formula & space group & case & theory & remark & ΔE_sub [eV] \\
\hline
tetragonal La4Ge2As & I-42d & Bi replacing As, 1 out of 4 & r2SCAN+SOC & doubtful: it includes the strain energy of another functional's geometry & 1.19 \\
tetragonal Ga2MgCa & P4/mmm & Al replacing Mg, 1 out of 8 & PBEsol+SOC & doubtful & 0.28 \\
trigonal AlGa7Se6S2 & P3m1 & Bi replacing S (next to 3 Ga), 1 out of 6 & r2SCAN+D4 & - & 2.63 \\
hexagonal Mo2WSe2Te4 & P-6m2 & P replacing Te (site 2 of 2), 1 out of 16 & DFT-HSE06 & doubtful: it includes the strain energy of another functional's geometry & 0.66 \\
Ti3Pt & Pm-3n & Ca substituting for Ti, 1 in 24 & SOGGA & doubtful: it includes the strain energy of another functional's geometry & 2.85 \\
cubic Zn3Ti3N & Fd-3m & Hf replacing Ti, 1 out of 12 & optB88-vdW & doubtful: it includes the strain energy of another functional's geometry & 0.08 \\
tetragonal Sn2InMg9 & P4/mmm & Tl replacing In, 1 out of 4 & r2SCAN+SOC & doubtful: it includes the strain energy of another functional's geometry & 0.16 \\
monoclinic In3ScY2Se6 & C2/m & Tl replacing In (site 2 of 2), 1 out of 12 & DFT-HSE06 & doubtful: it includes the strain energy of another functional's geometry & -0.38 \\
MgB7 & C2/m & N substituting for B (site 2 of 5), 1 in 56 & DFT (LDA) & doubtful: it includes the strain energy of another functional's geometry & -0.68 \\
hexagonal In3Rh2Sc3 & P-62m & Ru replacing Rh, 1 out of 6 & MS-PBEl & doubtful: it includes the strain energy of another functional's geometry & 1.15 \\
trigonal TaSi2 & P3112 & Ge replacing Ta, 1 out of 9 & DFT-PBEsol & - & 4.33 \\
monoclinic Au3Ni & C2/m & Pd replacing Ni, 1 out of 8 & DFT-r2SCAN & doubtful: it includes the strain energy of another functional's geometry & -0.68 \\
orthorhombic GaMg2SbN4 & Pmn21 & Hg replacing Ga, 1 out of 4 & r2SCAN+rVV10 & - & 5.01 \\
tetragonal CdCu2GeSe4 & - & Sn replacing Ge, 1 out of 8 & DFT-PBEsol & - & -0.14 \\
orthorhombic Zn2SrO3 & Immm & Ga replacing Zn, 1 out of 18 & DFT-r2SCAN & - & 0.43 \\
cubic perovskite CdRbF3 & - & In replacing Cd, 1 out of 7 & PET-OMat-S (machine-learned potential) & - & -0.33 \\
trigonal TaZr2Ba3O9 & P-3m1 & Y replacing Zr, 1 out of 4 & DFT-PBEsol & - & -0.48 \\
hexagonal Cu2Pt3Ba & P6/mmm & La replacing Ba, 1 out of 6 & DFT-HSE06 & - & -1.27 \\
rhombohedral AlIn6P6As & R3m & Sn replacing In (site 1 of 6), 1 out of 18 & DFT-r2SCAN & doubtful & 1.43 \\
tetragonal GaPt5Mg & P4/mmm & In replacing Ga, 1 out of 4 & r2SCAN+SOC & - & 0.89 \\
Ir3Ni4 & I4/mmm & Rh substituting for Ir (next to 8 Ir and 4 Ni), 1 in 15 & DFT-PBEsol & - & -0.04 \\
ZrSiO4 & I41/amd & Sb substituting for Si, 1 in 6 & PET-OMat-S (machine-learned potential) & - & 7.20 \\
ZrTi3N4 & I4/mmm & C substituting for N (next to 4 Ti and 2 Zr), 1 in 16 & DFT (LDA) & doubtful: it includes the strain energy of another functional's geometry & 2.51 \\
Cr3Si-type PtMo3 & - & vanadium replacing Mo, 1 out of 24 & DFT-HSE06 & doubtful: it includes the strain energy of another functional's geometry & -0.68 \\
In2GaP3 & R3 & Pb substituting for In (site 2 of 2), 1 in 16 & DFT-PBEsol & - & 1.54 \\
rhombohedral NiCaBa3 & R-3m & Fe replacing Ni, 1 out of 7 & DFT-PBEsol & - & 1.68 \\
tetragonal CuCaBN & P4/nmm & Cd replacing Ca, 1 out of 8 & DFT-HSE06 & - & 3.67 \\
hexagonal NiBaO3 & P63mc & Rb replacing Ba, 1 out of 6 & DFT-PBEsol & - & 4.24 \\
orthorhombic In3Fe2Sr & Cmcm & Ru replacing Fe, 1 out of 8 & MACE-MPA-0 (machine-learned potential) & not the ground state & -0.44 \\
hexagonal Nb3CoS6 & P6322 & Sn replacing Nb (site 1 of 2), 1 out of 12 & DFT-PBEsol & - & 4.86 \\
cubic AlLiCs2Cl6 & Fm-3m & Cd replacing Al, 1 out of 4 & mBEEF & doubtful: it includes the strain energy of another functional's geometry & 3.35 \\
hexagonal In2PdY6 & P-62m & Zr replacing Y (14-fold site), 1 out of 18 & DFT-r2SCAN & - & 0.44 \\